Simulation summary

Compound  System  Theory  Remark  Result
In2O3:Ti (Ia-3, [Ti] = 9.5×10²⁰ cm⁻³, 3.12% of In sites)  uncharged dopants in a regular array, each next to 6 oxygen atoms, r2SCAN lattice as before doping, point symmetry 2 at the dopant, SOC ignored  r²SCAN  the same calculation in HSE06 missed its lab check; another form is close in energy, and other methods may prefer it  optical band gap widening of the undoped host with the same number of electrons in the rigid-band model 1.221 eV; optical effective mass of the undoped host in the rigid-band approximation at the same electron concentration 0.389 mₑ; unscreened plasma energy of the undoped host in the rigid-band approximation at the same electron concentration 1.84 eV
heavily magnesium-doped GaN (P63mc, 6.25% of the gallium replaced, 2.7×10²¹ dopant atoms/cm³)  periodically repeated neutral dopants, lattice constants fixed at the undoped r2SCAN values, no SOC  r²SCAN  the same calculation in HSE06 missed its lab check; the Fermi level is uncertain  absorption-edge blueshift 0.361 eV